| crystal | symmetry | system | method | result |
|---|---|---|---|---|
| BaLaPd4Sn2(0001) surface | P-6m2 | terminated by half a plane of Ba over Pd | DFT (r2SCAN) | outer atoms move out from slab middle (Ba) -0.47 Å |
| La5Pt2(100) surface | C2/c | terminated by La over Pt | DFT (r2SCAN) | outer atoms move out from slab middle (La) -0.16 Å |
| Ti6CO3N2(20-1) surface | C2/m | terminated by half a plane of O over 3 Ti | DFT (r2SCAN) | outer atoms move out from slab middle (O) -0.25 Å |
| Au3SnSb2(001) surface | I4/mmm | terminated by Au over Sb | DFT (r2SCAN) | outer atoms move out from slab middle (Au) -0.12 Å |
| BaRh2In5 | Immm | (100) surface, ending in BaRh2In5 over BaRh2In5 | DFT (r2SCAN) | outer atoms move out from slab middle (Rh) -0.24 Å; outer atoms move out from slab middle (Ba) -0.02 Å |
| HgBeSe2 | I-42d | (102) surface, ending in Se over Hg2Be2Se2 | DFT (r2SCAN) | outer atoms move out from slab middle (Se) 0.14 Å |
| orthorhombic Ca3AsN(001) surface | - | terminated by 2 Ca over Ca | DFT (r2SCAN) | outer atoms move out from slab middle (Ca) -0.33 Å |
| InPS4(001) surface | I-4 | terminated by half a plane of In over 2 S | DFT (r2SCAN) | outer atoms move out from slab middle (In) -1.85 Å |